Computed values

| formula | symmetry | case | method | result |
|---|---|---|---|---|
| SnGeSi4 | P3m1 | uniaxially strained by +1.6% along [0001] | r²SCAN | cell parameter a 3.990 angstrom; c lattice constant 20.04 angstrom; crystallographic density D_x 3.651 g/cm3; average distance from each atom to its closest neighbor 2.425 angstrom; shortest center-to-vertex distance in the Si coordination polyhedron 2.365 angstrom; longest Si–X distance (X = first-shell neighbor) 2.628 angstrom |
| Y2CrN | R-3m | +3% biaxial strain in the (0001) plane, other dimensions held | PBEsol+DMFT | largest persistent d-electron local moment in the paramagnet 4.787 μ_B; max. instantaneous d moment 4.813 μ_B |